Crystal & Space group & System & Method & Calculated VBM–CBM gap [eV] & expt. \\
\hline
diamond cubic Si(001) & No. 227 & slab thickness 4.1 Å, H-passivated & HSE06@PBE & 3.08 & bulk Si (diamond structure, Fd-3m): band gap 1.12 eV \\
SiCO$_{4}$(010) & No. 9 & slab thickness = 11.7 Å & PBE0@PBE & 6.02 & - \\